Computed values

Compound & Case & Method & Remark & Harmonic wavenumber [cm-1] \\
\hline
Si(111) surface with all other sites capped by H & band of the antisymmetric Si-H stretch of SiH2 bonded to Cl and Si (one mode per cell) at the reacting site after the step SiH2Cl2(g) → SiH2Cl* + Cl* (at two neighbouring top atoms (bare Si and bare Si)), cell area 1.2 nm² & rev-vdW-DF2 & the product may have lower forms & 2151 \\